DFT results

As2 Ba1 Cu2 in P4/mmm | HSE | average volume per atom 21.2 A^3/atom
In3Al2SbAs4 in R3m | r²SCAN | average volume per atom 27.4 A^3/atom
chalcopyrite CdSiAs2 in I-42d | r²SCAN | average volume per atom 24.0 A^3/atom
Ir2 La2 Ni1 in Immm | r²SCAN | average volume per atom 21.0 A^3/atom
La2 Ru1 Se1 in P4/mmm | mBEEF | average volume per atom 26.7 A^3/atom
B6 Sc2 W1 in P6/mmm | GGA-PBEsol | average volume per atom 9.1 A^3/atom
Heusler NbRu$_2$Ga | TM | average volume per atom 14.6 A^3/atom
Nb2TaIr in P42/mmc | r²SCAN-L | average volume per atom 17.2 A^3/atom
BaCuAlSi2 in I-4m2 | PET-OMat-S (machine-learned potential) | average volume per atom 20.0 A^3/atom
Ge1 V1 in P2$_1$3 | MACE-MPA-0 (machine-learned potential) | average volume per atom 14.3 A^3/atom
Ge2 Hg2 P3 Sb1 in C2 | GGA-PBEsol | average volume per atom 24.1 A^3/atom
MgTaAu2 in Pmmm | PET-MAD-S 1.6 (machine-learned potential) | average volume per atom 17.2 A^3/atom
Ba2PbSiSe6 in C2 | WC | average volume per atom 30.2 A^3/atom
ZnAl2SnAs4 in I-42m | PET-OMat-S (machine-learned potential) | average volume per atom 24.8 A^3/atom
Cd1 Sr4 in Pm$\bar{3}$m | WC | average volume per atom 46.2 A^3/atom
Cu3 In2 Ni1 in P$\bar{3}$m1 | mBEEF | average volume per atom 14.3 A^3/atom